First-principles data

[r2SCAN] PdCu₂In (No. 123): bulk modulus B = 141 GPa
[PBEsol] chalcopyrite MgSiAs2 (I-42d): bulk modulus B = 63 GPa
[PET-OMat-S (machine-learned potential)] HgSc₂Se₂Te₂ (No. 5): bulk modulus B = 17 GPa
[MACE-MPA-0 (machine-learned potential)] HfTa₂CN₂ (No. 107): bulk modulus B = 323 GPa